DFT results

| crystal | symmetry | case | theory | remark | result |
|---|---|---|---|---|---|
| Be2PoTe | Pmc2_1 | - | r²SCAN+rVV10 | - | ΔE_f -0.28 eV/atom |
| Ni4CaSr | F-43m | H interstitial defect (H_i) | DFT (r2SCAN) | - | binding energy of a single interstitial H atom 0.55 eV; relaxation volume of one H interstitial 5.1 Å3; difference in total cell magnetic moment (with minus without one interstitial H atom) -0.27 Bohr magnetons |
| Al2Ni3Si3 | Pmmn | (115) surface plane, no spin | DFT (r2SCAN) | - | work function φ 4.88 eV |
| ZnCo4Fe3 | Im-3m | - | DFT (r2SCAN) | - | atomic volume 11.4 A^3/atom |
| AlGaNi2 | Fm-3m | - | DFT (r2SCAN) | - | atomic volume 11.8 A^3/atom |
| ZrSrN2 | R-3m | - | DFT (r2SCAN) | - | mass density 5.89 g/cm^3; energy relative to competing phases -85 meV atom⁻¹; E_coh 5.83 eV/atom |
| MoCuCsO4 | I-4 | - | r²SCAN+U | - | mass density 4.08 g/cm^3; energy relative to competing phases 37 meV atom⁻¹ |
| Zr2Hf2Y3CsN8 | R-3m | - | r²SCAN+rVV10 | - | bulk modulus B_0 173 GPa |
| LiHf4Zn2Al17 | Cmmm | - | DFT (r2SCAN) | - | bulk modulus B_0 101 GPa |
| Bi4Nb22LiCs | P4mm | no spin | r²SCAN+rVV10 | - | atomic volume 21.1 A^3/atom |
| Gd15PbO24 | P1 | - | DFT (r2SCAN) | - | atomic volume 15.8 A^3/atom |
| Hf7N | P63/mmc | (11-20) surface | DFT-PBEsol | - | surface energy γ 2.12 J/m^2 |
| Cu3YO6 | C2/m | (001) surface plane | r²SCAN+U+rVV10 | - | E_vac − E_VBM 6.39 eV |
| AlPd3H | P4/mbm | - | DFT (r2SCAN) | - | modulus of elasticity in shear 71 GPa; E-modulus 188 GPa |
| InCaGe2Te4 | R-3m | (01-15) surface plane | DFT (r2SCAN) | - | surface energy γ 0.25 J/m^2 |
| SnMgSe3 | Fddd | Ag interstitial defect (Ag_i) | r²SCAN+rVV10 | in a cell of 20 atoms, may include the filling of a band | binding energy of a single interstitial Ag atom -0.02 eV |
| PtNi2 | P4/mmm | - | DFT (r2SCAN) | - | mass density 14.06 g/cm^3; energy relative to competing phases 104 meV atom⁻¹; E_coh 4.99 eV/atom; density of states at the Fermi level 1.11 per eV per atom |
| Y17Zr20N40 | R-3m | - | DFT-PBEsol | - | atomic volume 13.4 A^3/atom |
| Cu6Mg6Sr6Ba3As4P8 | C2/m | - | DD-r²SCANH with spin-orbit coupling | - | computed E_gap 1.18 eV |
| V12PtMg5O36 | P-1 | - | DFT (r2SCAN) | - | ΔE_f -2.55 eV/atom |
| LiCu3ZnSi2S7 | Cc | - | hybrid DFT (HSE06) | - | computed E_gap 1.74 eV |
| Al7As4PS3 | Pmc2_1 | Ge atom occupying an As lattice site (GeAs) | the study of a defect (r²SCAN+rVV10, against HSE06's band edges, with one trapped carrier's self-interaction removed) | - | ΔH_f of the defect at E_F = E_VBM + E_g/2 in its most favorable growth limit 0.75 eV |
| SnRuTi2 | F-43m | - | DFT (r2SCAN) | - | mass density 7.96 g/cm^3; energy relative to competing phases 148 meV atom⁻¹; E_coh 5.19 eV/atom; density of states at the Fermi level 0.48 per eV per atom |
| Ga2Ge2O7 | C2/c | (11-1) surface plane | DFT (r2SCAN) | - | surface energy γ 0.93 J/m^2 |
| Mg30BaB42 | P31m | - | DFT (r2SCAN) | - | surface energy of the most stable facet and termination 1.58 J/m^2; work function of the most stable termination of the lowest-energy surface 3.18 eV |
| ZrHf2Mg2Na | P-6m2 | - | r²SCAN+rVV10 | - | ΔE_f 0.11 eV/atom |
| Ni3CoAs8 | R-3 | - | DFT (r2SCAN) | - | mass density 7.33 g/cm^3; energy relative to competing phases 51 meV atom⁻¹; E_coh 3.70 eV/atom; density of states at the Fermi level 0.27 per eV per atom |
| InNb6O11B2 | P-3m1 | - | DFT (r2SCAN) | - | computed E_gap 0.00 eV |
| orthorhombic ScGdO3 | - | - | DFT (r2SCAN) | - | modulus of elasticity in shear 89 GPa; E-modulus 228 GPa |
| Lu6Zr21C26 | Fm-3m | - | DFT (r2SCAN) | - | net magnetic moment μ 0.02 μB/atom |
| NdMgGa2 | I41/amd | - | DFT (r2SCAN) | - | ΔE_f -0.59 eV/atom |
| Ac2AsN | P2_1/m | - | DFT (r2SCAN) | - | atomic volume 28.0 A^3/atom |